Compound, System, Functional, Remark, Result
a free-standing (-111) film of 5 cation layers cut from monoclinic (P21/c) ZrO2, with 5 H2O taken up on each face per 44 Å² cell, r²SCAN+rVV10, not checked against measurements; some molecules are loosely bound and turn easily; sensitive to the arrangement of H; the k-mesh can miss a band edge, ionisation energy (mean of both faces) 5.75 eV; electron affinity E_vac − EC (avg. of both sides) 1.53 eV; computed VBM–CBM gap (counting any surface states) 4.23 eV
T-phase (P42/nmc) Hf₀.₅Zr₀.₅O₂ (112) film with 8 layers of metal ions and vacuum on both sides, "planes indexed in a 3.6 × 3.6 × 5.2 Å lattice, alternating hafnium and zirconium planes, 2 F replacing oxygen at each of 2 site(s) per 37 Å² per face", one-shot HSE06 on r²SCAN+rVV10 orbitals and geometries, not checked against measurements; the k-mesh can miss a band edge, ionisation energy (mean of both faces) 10.29 eV; electron affinity E_vac − EC (avg. of both sides) 3.96 eV; computed VBM–CBM gap (counting any surface states) 6.33 eV
"freestanding HfO₂ membrane with (011) faces and 8 cation layers, derived from the polar oIII polymorph (Pca2_1)", "polar c axis, 1 O adsorbed as peroxide per 37 Å² cell on each surface", HSE06 on r²SCAN+rVV10 geometries, not checked against measurements; it may have no barrier to the lower form; only metastable; the k-mesh can miss a band edge, ionization potential (IP) on the positive-polarization side 6.14 eV; ionization potential of the negatively polarized surface 7.40 eV; electron affinity (positive polarization face) 1.82 eV; P− surface electron affinity 3.07 eV; computed VBM–CBM gap (counting any surface states) 4.32 eV